crystal, space group, theory, average volume per atom [Å^3/atom]
Hf2Zn, I4/mmm, LDA, 18.1